Computed values

Formula, Space group, Theory, Remark, Result
TiSi, Pnma, RPBE + defect scattering theory, "not checked against measurements; this defect holds the excess only above a site fraction of about 2e-07 at 400 °C; only the initial slope, as a whole at.% may add far less", "residual resistivity per at.% of excess Si (dilute limit, with Si on Ti's site as the compensating defect) 79.8 μΩ cm"
tetragonal Pt2Si (diplatinum silicide), "I4/mmm, no. 139", r2SCAN + defect scattering theory, not checked against measurements; this defect holds the excess only above a site fraction of about 1e-02 at 400 °C; spin-orbit coupling would change it, "residual resistivity per at.% of excess Si (dilute limit, with Si on Pt's site as the compensating defect) 18.6 μΩ cm"